DFT results

We ran LAK on a two-dimensional crystal of GeBiSbTeSe3 (remark: doubtful: the cell and its end members may not have kept one structure) and found that its mixing enthalpy ΔH_mix with respect to GeBiSbTe4 and GeBiSbSe4 in the same 2D structure is 11.78 meV atom⁻¹.